Simulation summary

When amorphous Ge0.26Se0.52S0.22 is calculated with r2SCAN with HSE06's shift (remark: a learned potential made the glass; this method failed a lab check: Tauc gap, between like materials), the computed optical band gap (Tauc) is 1.97 eV.

When amorphous Ge0.25Te0.15Se0.6 is calculated with r2SCAN with HSE06's shift (remark: a learned potential made the glass; this method failed a lab check: Tauc gap, between like materials), the computed optical band gap (Tauc) is 1.35 eV.

When amorphous aluminum hafnium oxynitride (Hf/(Al+Hf) = 0.5, N/(N+O) = 0.5) is calculated with r2SCAN with HSE06's shift (remark: a learned potential made the glass), the computed optical band gap (Tauc) is 3.61 eV and the RI at 633 nm is 2.199.

When amorphous Hf0.52Ta0.43Zr0.05O2.21 is calculated with r2SCAN with HSE06's shift (remark: a learned potential made the glass), the computed optical band gap (Tauc) is 4.88 eV and the RI at 633 nm is 2.125.

We ran r2SCAN with HSE06's shift on amorphous Hf88Al12 oxynitride with 41% N (remark: a learned potential made the glass) and found that its computed optical band gap (Tauc) is 3.40 eV and its RI at 633 nm is 2.371.

When amorphous Si65Al18Na17 oxide is calculated with r2SCAN with HSE06's shift (remark: a learned potential made the glass), the computed optical band gap (Tauc) is 6.65 eV and the RI at 633 nm is 1.479.

We ran r2SCAN with HSE06's shift on amorphous Zr0.89Ti0.11Ox (remark: a learned potential made the glass) and found that its computed optical band gap (Tauc) is 4.42 eV and its RI at 633 nm is 2.232.

When amorphous Al50Si50 oxynitride with 6% N is calculated with r2SCAN with HSE06's shift (remark: a learned potential made the glass), the computed optical band gap (Tauc) is 6.05 eV and the RI at 633 nm is 1.603.

When amorphous Ge44Al25Zr20Si11 oxide is calculated with r2SCAN with HSE06's shift (remark: a learned potential made the glass), the computed optical band gap (Tauc) is 5.18 eV and the RI at 633 nm is 1.775.

We ran r2SCAN with HSE06's shift on amorphous Ga0.24Ge0.34Te0.2Se0.22 (remark: a learned potential made the glass; this method failed a lab check: Tauc gap, between like materials) and found that its computed optical band gap (Tauc) is 0.830 eV.

When amorphous B0.68Y0.17P0.15O1.65 is calculated with r2SCAN with HSE06's shift (remark: a learned potential made the glass), the computed optical band gap (Tauc) is 7.06 eV and the RI at 633 nm is 1.602.

When amorphous Si90B10 oxide is calculated with r2SCAN with HSE06's shift (remark: a learned potential made the glass), the computed optical band gap (Tauc) is 8.30 eV and the RI at 633 nm is 1.453.

When amorphous Ag0.05Te0.25Se0.7 is calculated with r2SCAN with HSE06's shift (remark: a learned potential made the glass; this method failed a lab check: Tauc gap, between like materials), the computed optical band gap (Tauc) is 0.698 eV.

We ran r2SCAN with HSE06's shift on amorphous aluminum silicon oxynitride (Si/(Al+Si) = 0.4, N/(N+O) = 0.5) (remark: a learned potential made the glass) and found that its computed optical band gap (Tauc) is 5.11 eV and its RI at 633 nm is 1.846.

When amorphous Si78La22 oxynitride with 16% N is calculated with r2SCAN with HSE06's shift (remark: a learned potential made the glass), the computed optical band gap (Tauc) is 5.50 eV and the RI at 633 nm is 1.710.

We ran r2SCAN with HSE06's shift on amorphous La51Ti35Nb14 oxide (remark: a learned potential made the glass) and found that its computed optical band gap (Tauc) is 4.54 eV and its RI at 633 nm is 2.157.

When amorphous Ge0.16Sb0.09Se0.75 is calculated with r2SCAN with HSE06's shift (remark: a learned potential made the glass; this method failed a lab check: Tauc gap, between like materials), the computed optical band gap (Tauc) is 1.62 eV.

We ran r2SCAN with HSE06's shift on amorphous Si60Al40 oxide (remark: a learned potential made the glass) and found that its computed optical band gap (Tauc) is 6.40 eV and its RI at 633 nm is 1.509.

We ran r2SCAN with HSE06's shift on amorphous silicon aluminum oxynitride (Al/(Si+Al) = 0.14, N/(N+O) = 0.86) (remark: a learned potential made the glass) and found that its computed optical band gap (Tauc) is 4.75 eV and its RI at 633 nm is 1.973.

When amorphous Ge0.2Si0.12Te0.3S0.38 is calculated with r2SCAN with HSE06's shift (remark: a learned potential made the glass; this method failed a lab check: Tauc gap, between like materials), the computed optical band gap (Tauc) is 0.932 eV.

When amorphous Ti80Pb20 oxide is calculated with r2SCAN with HSE06's shift (remark: a learned potential made the glass), the computed optical band gap (Tauc) is 3.68 eV and the RI at 633 nm is 2.407.

When amorphous As26Sb24Ge20Te30 is calculated with r2SCAN with HSE06's shift (remark: a learned potential made the glass; this method failed a lab check: Tauc gap, between like materials), the computed optical band gap (Tauc) is 0.548 eV.

When amorphous silicon zirconium oxynitride (Zr/(Si+Zr) = 0.25, N/(N+O) = 0.25) is calculated with r2SCAN with HSE06's shift (remark: a learned potential made the glass), the computed optical band gap (Tauc) is 4.20 eV and the RI at 633 nm is 1.786.

When amorphous La0.61Zr0.39O1.7 is calculated with r2SCAN with HSE06's shift (remark: a learned potential made the glass), the computed optical band gap (Tauc) is 5.13 eV and the RI at 633 nm is 2.115.